diffusion of the pair of substitutional Ta and a vacancy on Ni sites along the Σ5 (310)[001] symmetric tilt grain boundary in CsCl-type NiAl
functional: DFT (r2SCAN)
remark: not checked against measurements
segregation energy relative to the same defect in bulk NiAl (negative = favourable): -2.30 eV